Calculated properties

crystal; symmetry; functional; result
RbSiH; P21/m, no. 11; r2SCAN+rVV10; "principal component of the electric field gradient at the hydrogen site 1.21 ×10²¹ V/m²; ηQ(H) 0.03; magnitude of the H quadrupole coupling constant 0.084 MHz; highest NQR transition frequency for H 0.063 MHz"
Sc4Ni2Ir; R-3m; r²SCAN; "CIELAB lightness L* 71; a* 4; b* (CIELAB color) -4; C*ab 6"